Computed values

Pd6Cd (R-3) was studied in MACE-MPA-0 (machine-learned potential), where its formation enthalpy equals -0.09 eV/atom.
Within HSE06, Ga2B3N5 (Cm) is found to have a formation enthalpy of -0.74 eV/atom.